Q: What does MVS give for W2Cu3Zn (P4/mmm) (on the lattice of W2Ir3Zn)?
A: The density of states within about 0.2 eV of the Fermi energy is 0.403 states/eV per atom.

Q: What does HSE06 give for MgLuCu3Ag (R3m, rhombohedral) (same cell size and shape as MgScCu3Ag)?
A: The density of states within about 0.2 eV of the Fermi energy is 0.409 states/eV per atom.

Q: What does HSE06 give for SrPt3Ag2 (P6/mmm, hexagonal)?
A: The density of states within about 0.2 eV of the Fermi energy is 0.248 states/eV per atom.

Task: estimate the optPBE-vdW result for YNiGa (P-6m2, hexagonal).
Answer: density of states within about 0.2 eV of the Fermi energy 0.780 states/eV per atom and mean Fermi velocity ⟨vF⟩ 4.361 10⁵ m/s